{"compound": "CaF2", "space_group": "Fm-3m", "method": "an optimally tuned hybrid (PBE-based)", "calculated Eg^dir − Eg (optimally tuned hybrid) [eV]": 0.28, "SR exact-exchange weight from optimal tuning [%]": 44.8, "⟨r²⟩ − ⟨r⟩² of the Wannier function used for tuning [Å²]": 0.65}